With DFT (r2SCAN), we obtain for Y2Ge2O7 (P-1) a formation energy of -2.8 eV/atom.
With DFT (r2SCAN), we obtain for MgTi intermetallic (P4/nmm) (remark: the magnetic order is undecided) a largest atomic moment of 0.36 μB, a magnetisation of 0.08 T, a size of the spin polarisation at Fermi level of 22 % and a lead of parallel spins over the best other order of 0.0 meV per magnetic atom.
Calculations on the Y₃AsTe₃ (001) surface (P2₁/m) with RPBE yield an adsorption energy of whole H2O in RPBE of -0.61 eV.
With r2SCAN+rVV10, we obtain for MgZrB₂O₆ (R-3) a formation energy of -3.1 eV/atom.